First-principles data

MgBa$_2$F$_6$ (space group P-3m1), neutral lithium at an interstitial site ($\mathrm{Li_{i}}$), vs. pure elements, 27 atoms/cell by r2SCAN+D3(BJ)-ATM → defect formation energy 1.96 eV